crystal  case  method  remark  result
a-InGaZnO (In:Ga:Zn = 2:3:1)  O atom (bonded to 1 In and 2 Ga; 3.81 Å from the defect) at an O vacancy (charge 0; the missing O was bonded to 1 In and 2 Ga; nearest metals Ga at 1.6 Å, In at 1.7 Å, Ga at 2.2 Å, Zn at 2.9 Å and In at 3.1 Å)  r2SCAN meta-GGA  such values missed their lab check; a learned potential made the glass  ¹⁷O C_Q 4.63 MHz; EFG tensor asymmetry 0.54
a-InGaZnO (In:Ga:Zn = 3:1:1)  O atom (bonded to 4 In; 3.37 Å from the defect) at interstitial H (charge -1; as a hydroxyl; nearest metals In at 2.7 Å, In at 2.7 Å, In at 2.7 Å, In at 2.8 Å and Ga at 3.1 Å)  LAK on r2SCAN geometries  such values missed their lab check; a learned potential made the glass; metals trap two of the electrons, and in HSE06 such forms are almost never as stable as charge +1; includes a lasting rearrangement of the glass  ¹⁷O C_Q -2.98 MHz